Computed values

| compound | space group | system | method | remark | κL (300 K, boundary MFP 20 nm) [W/mK] | κL (300 K, boundary MFP 100 nm) [W/mK] | κL (300 K, boundary MFP 1000 nm) [W/mK] |
|---|---|---|---|---|---|---|---|
| wurtzite zinc oxide | - | substitutional Zr on the Zn site, q = +2, defect density 1×10²⁰ cm⁻³, without phonon-carrier scattering, orientational average | r²SCAN + T-matrix and Boltzmann transport | this method missed its lab check on dopants that give free carriers; the defect's scattering is probably a little low; the change in the bonds probably reaches beyond the atoms calculated | 9.13 | 16.0 | 23.1 |
| cubic indium phosphide | F-43m | substitutional Pt on the In site, defects of charge -1 at 1 × 10²⁰ cm⁻³, no scattering by free electrons or holes | r²SCAN + T-matrix and Boltzmann transport | this method missed its lab check on dopants that give free carriers; the defect's scattering is probably a little low; rough, as its electronic state depends on the k-points | 3.41 | 6.65 | 11.4 |
| wurtzite aluminum nitride | - | interstitial Fe atom, neutral charge state, spin moment 2 μB, defect density 1×10²⁰ cm⁻³, orientationally averaged | HSE06 (partly with r²SCAN force constants) + T-matrix and Boltzmann transport | the same calculation in r2SCAN missed its lab check; leaves out scattering by the defect's spin or reorientation | 27.4 | 54.4 | 87.9 |
| 4H-silicon carbide | - | substitutional Pd on the Si site, 4H, Si(h) site, charge state -1, 3 unpaired electrons, free-carrier scattering neglected, defect concentration 1×10²⁰ cm⁻³, directionally averaged | r²SCAN + T-matrix and Boltzmann transport | this method missed its lab check on dopants that give free carriers; the defect's scattering is probably a little low; leaves out scattering by the defect's spin or reorientation | 25.0 | 52.8 | 85.6 |